DFT results

cubic potassium niobium oxide, [111] axis strained by -2.4%, remaining dimensions unchanged by r2SCAN -> calculated smallest direct gap 2.552 eV
MoSSe (space group P-6m2), +4.5% shear strain between [11-20] and [1-100] by PBE+D3(BJ) -> calculated smallest direct gap 0.847 eV
tetragonal gallium aluminum phosphide (Ga2AlP3) (space group I-4m2), (001) plane strained biaxially by -2.4%, remaining dimensions unchanged by GW (G₀W₀@PBEsol) -> calculated smallest direct gap 2.513 eV
Ce2ZrO6 (space group P-3m1), +0.8% biaxial strain in the (0001) plane by HSE06 -> calculated smallest direct gap 3.298 eV
wurtzite gallium(III) nitride, biaxially strained by +0.75% in the (0001) plane by PBE -> calculated smallest direct gap 1.643 eV [experimental value: unstrained GaN (2H, P63mc): band gap = 3.44 eV (direct)]
SnPbSeTe (space group R3m), -2.4% uniaxial strain along [0001] by HSE06 -> calculated smallest direct gap 0.449 eV
tetragonal ScSnSe2I (space group I-4m2), uniaxial [001] strain of +1% by LDA -> calculated smallest direct gap 0.514 eV
tetragonal PTO (space group P4mm), biaxially strained by -3.6% in the (001) plane by PBE (remark: doubtful: it relaxed to a cell whose proportions differ from the given one's by over 8%) -> calculated smallest direct gap 2.611 eV